We ran LDA on a Zn(i)⁰ center in BaZn3Ga (No. 107) (25-atom cell) and found that its DOS within ~0.4 eV of EF is 0.430 states/eV per atom.
We ran r2SCAN on CaMgPd(100) (No. 62) (14.5 Å film) and found that its γ_surf is 1.1 J/m2.
When Au4Al3(110) (No. 139) (4.9 Å film) is calculated with SCAN+rVV10 (remark: doubtful: it includes the strain energy of another functional's geometry), the γ_surf is 1.0 J/m2.
We ran SOGGA on Ca2Cu3Zn(10-10) (No. 194) (13.8 Å film) and found that its workfunction is 2.6 eV.